First-principles data

crystal & theory & result \\
\hline
CH3C(CH3)OH adsorbed on Co(0001) & rev-vdW-DF2 & shortest bond from adsorbate C to surface Co 2.02 Å; shortest bond from adsorbate O to surface Co 2.10 Å; C-C bond length within the adsorbate 1.52 Å; C-O bond length within the adsorbate 1.49 Å \\
CH2C adsorbed on Al/Co-terminated CoAl(110) & rev-vdW-DF2 & shortest bond from adsorbate C to surface Co 1.77 Å; shortest bond from adsorbate C to surface Al 2.42 Å; C-C bond length within the adsorbate 1.39 Å; C-H bond length within the adsorbate 1.10 Å \\
CHNC(CH3)NC* on Co/Si-terminated CoSi(100) & rev-vdW-DF2 & shortest bond from adsorbate C to surface Co 1.75 Å; shortest bond from adsorbate N to surface Co 1.88 Å; shortest bond from adsorbate C to surface Si 1.90 Å; longest C-N bond length within the adsorbate 1.39 Å; C-C bond length within the adsorbate 1.49 Å \\